First-principles data

With r2SCAN+D3(BJ)-ATM, we obtain for In2Ga2As3Sb (space group P3m1) (at 1 GPa) a volume of 26 Å³/atom.

With HISS, we obtain for TiNbSi₄ (space group C2/m) a volume of 14 Å³/atom.